First-principles data

Q: What does HSE12 give for Si₄AsN₃O₂ (space group P1, no. 1) (P1 ordered phase, 42% dissimilar pairs) (remark: doubtful: it includes the strain energy of another functional's geometry)?
A: The energy relative to the P1 order with 54% unlike pairs is -24.12 meV/atom.